DFT results

Formula, Symmetry, Case, Theory, Calculated electronic band gap [eV]
Ga3Zn3Hf, No. 166, biaxially strained by -1.5% in the (0001) plane, DFT-HSE06, 0.0
NS2, No. 102, pressurized to 4 GPa, r2SCANh, 1.7
Pb3ZnS3Se, R3m, -, BEEF-vdW, 0.2
SnCdAg2S2Se2, No. 42, -, DFT-HSE06, 0.9
PtHfGe, No. 62, biaxially strained by +0.5% in the (010) plane, DFT-HSE06, 0.0
CBr2Se4, Pna21, -, DFT-HSE06, 2.2
AlAuSc, No. 190, "biaxially strained by +1.6% in the (10-10) plane, cell otherwise fixed", SG4, 0.0
WCs2O3, No. 190, -, GW (G0W0 from r2SCAN), 4.9